Simulation summary

Task: estimate the r2SCAN+rVV10 result for a neutral B atom on Si's site in 2 × 1 H-covered (001) surface of cubic 3C-SiC (1.52 nm² slab cell) (remark: a carrier lies partly on the slab's underside).
Answer: average boron–host bond length in the first atomic layer of the surface 1.92 Å, ⟨d(B–host)⟩, layer 3, between dimer rows 1.75 Å, mean host–B bond length for substitutional B in the ninth atomic layer 1.77 Å and average B bond length to host neighbours in the surface layer, that site's H removed 2.06 Å